formula & symmetry & theory & remark & formation energy [eV per atom] \\
\hline
ordered Na$_{0.5}$Li$_{2.5}$Bi & P3m1, #156 & GGA-PBEsol & - & -0.51 \\
Ag3Cu3Sn2 & Pmm2 & GGA-PBEsol & doubtful: it includes the strain energy of another functional's geometry & 0.04 \\